Computed values

[vdW-DF] orthorhombic TiNiGe4 (space group #22): theoretical energy gap = 0.00 eV